Al₂Se₃ (P3m1) was studied in r²SCAN+rVV10, where its phonon cut-off frequency ν_max equals 467 cm-1, its maximum ω_LO(Γ) equals 467 cm-1, its average phonon frequency equals 205 cm-1, its θ_D (from mean phonon frequency) equals 393 K, its largest phonon band gap equals 34 cm-1 and its zero-point energy (ZPE) equals 38.1 meV per atom. Within r2SCAN, F₂Mg₂O₃Se (Pnma) is found to have a phonon cut-off frequency ν_max of 870 cm-1, an average phonon frequency of 363 cm-1, a θ_D (from mean phonon frequency) of 697 K, a largest phonon band gap of 117 cm-1, a zero-point energy (ZPE) of 67.6 meV per atom and a mass-specific isochoric heat capacity at 298 K of 0.714 kJ/(kg K). Within r²SCAN+U, AcCoRuO6 (P312) (remark: has imaginary modes; may be too low, without LO-TO splitting) is found to have a phonon cut-off frequency ν_max of 716 cm-1. Sc3Ga5O12 (Ia-3d) was studied in r2SCAN, where its phonon cut-off frequency ν_max equals 795 cm-1, its average phonon frequency equals 376 cm-1, its θ_D (from mean phonon frequency) equals 721 K, its largest phonon band gap equals 32 cm-1, its zero-point energy (ZPE) equals 69.9 meV per atom and its mass-specific isochoric heat capacity at 298 K equals 0.553 kJ/(kg K). LiN₄ReSr₂ (P2₁/m) was studied in r2SCAN, where its phonon cut-off frequency ν_max equals 982 cm-1, its maximum ω_LO(Γ) equals 980 cm-1, its average phonon frequency equals 354 cm-1, its θ_D (from mean phonon frequency) equals 680 K, its largest phonon band gap equals 254 cm-1 and its zero-point energy (ZPE) equals 65.9 meV per atom. Ba6O5F (C2/m) was studied in r2SCAN (remark: may be too low, without LO-TO splitting), where its phonon cut-off frequency ν_max equals 333 cm-1. Within r²SCAN+U, B₄NiO₁₀Y₂ (P2₁/c) is found to have a phonon cut-off frequency ν_max of 1317 cm-1, a maximum ω_LO(Γ) of 1304 cm-1, an average phonon frequency of 557 cm-1, a θ_D (from mean phonon frequency) of 1069 K, a largest phonon band gap of 33 cm-1 and a zero-point energy (ZPE) of 103.7 meV per atom. Within r2SCAN, SeSi₆₄ (P4̄3m) (remark: has imaginary modes; may be too low, without LO-TO splitting) is found to have a phonon cut-off frequency ν_max of 506 cm-1. Within r2SCAN, CuRhS₄Si (Imma) is found to have a phonon cut-off frequency ν_max of 471 cm-1, a maximum ω_LO(Γ) of 471 cm-1, an average phonon frequency of 274 cm-1, a θ_D (from mean phonon frequency) of 526 K, a largest phonon band gap of 0 cm-1 and a zero-point energy (ZPE) of 51.0 meV per atom. MgN₂Zr (R3̄m) was studied in r2SCAN, where its phonon cut-off frequency ν_max equals 676 cm-1, its maximum ω_LO(Γ) equals 676 cm-1, its average phonon frequency equals 367 cm-1, its θ_D (from mean phonon frequency) equals 703 K, its largest phonon band gap equals 0 cm-1 and its zero-point energy (ZPE) equals 68.2 meV per atom. MgHg2S3 (Imm2) was studied in r²SCAN+rVV10, where its phonon cut-off frequency ν_max equals 376 cm-1, its maximum ω_LO(Γ) equals 376 cm-1, its average phonon frequency equals 182 cm-1, its θ_D (from mean phonon frequency) equals 349 K, its largest phonon band gap equals 35 cm-1 and its zero-point energy (ZPE) equals 33.8 meV per atom. Within r²SCAN+rVV10, AsIn₃Se₃ (Pmn2₁) is found to have a phonon cut-off frequency ν_max of 251 cm-1, a maximum ω_LO(Γ) of 251 cm-1, an average phonon frequency of 136 cm-1, a θ_D (from mean phonon frequency) of 261 K, a largest phonon band gap of 0 cm-1 and a zero-point energy (ZPE) of 25.3 meV per atom.